Simulation summary

Ga₄Co₆VMn (C2/m); r²SCAN+rVV10 (remark: doubtful); theoretical band gap 0.00 eV